Calculated properties

According to r²SCAN+D3(BJ), YbLuO2Cl2 in P2/m has an average electron effective mass of 1.30 mₑ.